Simulation summary

With ωB97M-V//ωB97X-D3(BJ), we obtain for dissociative electron attachment to gas-phase MoF₂ yielding MoF⁻ + F (remark: not checked against measurements; a ground state's spin is unsure) a thermochemical threshold energy at 0 K of 4.38 eV.
With PBE0-D3(BJ)//ωB97X-D3(BJ), we obtain for dissociative electron ionisation of an isolated RuOI₂ molecule into RuI₂⁺, atomic oxygen and 2 outgoing electrons (remark: not checked against measurements; a ground state's spin is unsure) a thermochemical threshold energy at 0 K of 12.95 eV.
Calculations on the gas-phase dissociative electron attachment e⁻ + AsH2Et → AsHEt + H⁻ with PBE0-D3(BJ)//ωB97X-D3(BJ) (remark: not checked against measurements) yield a thermochemical threshold energy at 0 K of 2.43 eV.
With r²SCAN-D4//ωB97X-D3(BJ), we obtain for the gas-phase dissociative ionization e⁻ + Rh(Me-amd)(C2H4)2 → Rh(Me-amd)(C2H4) + C2H4⁺ + 2 e⁻ (Me-amd: N,N'-dimethylacetamidinato) (remark: not checked against measurements) a thermochemical threshold energy at 0 K of 11.95 eV.
Calculations on the gas-phase dissociative ionization e⁻ + c-C4H2F6 → C4HF6⁺ (SMILES FC1(F)[CH]C(F)(F)C1(F)F) (rearranged) + H + 2 e⁻ (parent molecule: 1,1,2,2,3,3-hexafluorocyclobutane) with PBE0-D3(BJ)//ωB97X-D3(BJ) yield a thermochemical threshold energy at 0 K of 12.67 eV.
With PBE0-D3(BJ)//ωB97X-D3(BJ), we obtain for the capture of a free electron by vapor-phase Se(NCO)₂ with dissociation to Se(NCO)⁻ + NCO (remark: not checked against measurements) a thermochemical threshold energy at 0 K of -0.03 eV.
Calculations on the gas-phase dissociative ionization e⁻ + Y(EtCp)2 → Y(EtCp)⁺ (rearranged) + EtCp + 2 e⁻ with ωB97M-V//ωB97X-D3(BJ) (remark: not checked against measurements) yield a thermochemical threshold energy at 0 K of 9.36 eV.
With PBE0-D3(BJ)//ωB97X-D3(BJ), we obtain for the gas-phase dissociative ionization e⁻ + PdOF → PdO + F⁺ + 2 e⁻ (remark: not checked against measurements) a thermochemical threshold energy at 0 K of 21.19 eV.